r²SCAN ΔSCF on r²SCAN+rVV10 geometries predicts that a Hf atom (in a molecule with no bond to the surface; bonded to 4 O) of intact adsorbed Hf(OMe)4 on α-cristobalite SiO2(101) surface with 2.4 OSi(CH3)3 and 2.4 OH groups per nm² (adsorption density 0.61 nm⁻²) (remark: its lab check passed, but had no case like this; one of several forms of this termination; its calibration, in a metal, may not carry over; less sure for a transition metal in a compound) has a binding energy Eb of the hafnium 4f7/2 level with respect to the vacuum level of the surface without adsorbates (calibrated to one measured line) of 21.16 eV.
r²SCAN with HSE06 band edges gives a vanadium substitutional on Mg in normal spinel Al2MgO4 (remark: this method missed its lab check on levels) a ZPL of the conduction-band-to-defect transition (initial charge state +2) of 4.76 eV, a reorganization energy for electron capture by the q = +2 defect of 1.33 eV, a mean phonon energy ħω for electron capture at q = +2 of 92 meV, a S (Huang–Rhys, lower bound) for e⁻ capture at q = +2 of 14.4, a classical energy barrier to non-radiative electron capture by the defect in charge state +2 of 2.21 eV and a full width at half maximum of the emission band at 300 K for electron capture at charge +2 of 0.85 eV.
HSE06 on r²SCAN geometries predicts that an O atom (bonded to 2 Ga and 1 Zn; 3.51 Å from the defect) at interstitial H (charge -1; as a hydroxyl; nearest metals Ga at 2.4 Å, Ga at 2.4 Å, Zn at 2.6 Å, Ga at 3.2 Å and Ga at 3.3 Å) in InGaZnO4 quenched into the amorphous state at 3 K ps⁻¹ (remark: such values missed their lab check; a learned potential made the glass; it may ionize in a larger cell; metals trap two of the electrons, and in HSE06 such forms are almost never as stable as charge +1) has a ¹⁷O C_Q of 5.69 MHz.
optB86b-vdW on r²SCAN geometries gives niobium impurity atoms dissolved in MoSi2 (space group I4/mmm) (Δμi ≤ 0 and vacancy E_f ≥ 0 as the only bounds on the rich limits, no limits from other compounds) (remark: the same calculation in r2SCAN missed its lab check; may not be converged with the cell's size; this route is in doubt) an equilibrium activation energy for diffusion by the Mo vacancy mechanism, relative to its most stable site (Mo-rich limit) of 9.56 eV and an equilibrium activation energy Q for diffusion via Mo vacancies in the Si-rich limit, measured from its lowest-energy site of 8.18 eV.
r²SCAN+rVV10//rev-vdW-DF2 predicts that the reaction SiH2Cl2* → SiH2Cl* + Cl* on Si-terminated C54-TiSi2(111) precovered with 1.7 C6H6 per nm² (1.82 nm² cell) (remark: the same calculation in rev-vdW-DF2 missed its lab check on clean surfaces' barriers; it may split as it lands; the saddle has no imaginary mode on a rigid slab) has an activation barrier relative to the adsorbed reactant of 0.31 eV.
r2SCAN gives a free-standing (111) slab, 0.71 nm thick, of Ag (space group Fm-3m) (3 atomic layers thick, top surface covered by an ordered oxygen overlayer at 6.9 atoms nm⁻², T = 300 K, current ∥ [1-21]) (remark: not checked against measurements; magnetic here, unlike the bulk, perhaps spuriously) a G_ball/W of 5.39 G₀/nm, a Sharvin conductance per unit area of 0.587 ×10¹⁵ S/m², a (G_bal/A)/(G_bal/A)_bulk of 0.676, a CRTA conductivity divided by the bulk value at identical τ of 0.398, a majority-spin fraction of the ballistic conductance of 56 % and a G_bal/G_bal,clean along the same crystal direction of 0.644.
PBEsol on rescaled r²SCAN geometries predicts that a free-standing (111) slab, 5.12 nm thick, of Ir (space group Fm-3m) (23-layer slab at 300 K, current in the [10-1] direction) (remark: not checked against measurements) has a G_ball/W of 115 G₀/nm, a Sharvin conductance per unit area of 1.76 ×10¹⁵ S/m², a (G_bal/A)/(G_bal/A)_bulk of 0.860 and a CRTA conductivity divided by the bulk value at identical τ of 0.744.
r²SCAN+rVV10 gives the reaction Al-N-H* + TaCl5 → Al-N-TaCl4* + HCl (next cycle's ligand exchange; following N-H* + AlMe3 → N-AlMe2* + CH4 and then N-AlMe2* + NH3 → N-AlMe(NH2)* + CH4 and then N-AlMe(NH2)* + NH3 → N-Al(NH2)2* + CH4; the grafted Al is bonded to one N and two NH2 of the surface) on β-Si3N4(0001) with respective NH2 and NH surface densities of 6.0 and 6.0 nm⁻² (slab area 1.50 nm² per cell) (remark: this method missed its lab check on barriers; a higher saddle may lie on the way; other bonds change too) an E_act (adsorbed reactants → TS) of 0.98 eV and an overall barrier height including desorption, max(Ej − Ei) over all states i and later states j of 1.26 eV.